Computed values

Formula & Symmetry & System & Method & Remark & Result \\
\hline
SrAuP & #187 & - & DFT-PBEsol & without LO-TO splitting & highest Γ-point phonon frequency 240 cm^-1 \\
ZrTiCo2Cu2In2 & P-4m2 & +1.6% biaxial strain in the (110) plane, other dimensions held & DFT-HSE06 & - & calculated energy band gap 0.00 eV \\
Ga$_3$SbN$_3$As & #156 & cell parameters taken from Ga$_3$AlN$_3$As & DFT-r2SCAN & - & D(E) averaged from about 0.2 eV below to about 0.2 eV above E$_F$ 0.116 states/eV per atom \\
CaRhSi & #129 & - & SevenNet-0 (machine-learned potential) & - & lowest optical-branch frequency at the BZ center (negative for an imaginary mode) 121.5 cm^-1 \\